When the (11-20) surface of InGaAlAs3 (P3m1) (8.2 Å film) is calculated with PBE, the computed band gap is 1.17 eV.
We ran PBE on MnVBi2 (11-20) (P-3m1, No. 164) (6.3 Å thick film) and found that its surface energy is 0.86 J/m².
We ran PBE on Ti2SiGe3 (100) (C2, No. 5) (6.4 Å thick film) and found that its work function is 4.09 eV.
We ran rev-vdW-DF2 on CdI2-type MgI2 and found that its shear modulus (Hill average) is 10.43 GPa, its Young's modulus (Hill average) is 26.20 GPa, its elastic constant C11 is 47.69 GPa, its elastic constant C12 is 13.79 GPa, its elastic constant C13 is 6.91 GPa and its elastic constant C33 is 22.89 GPa.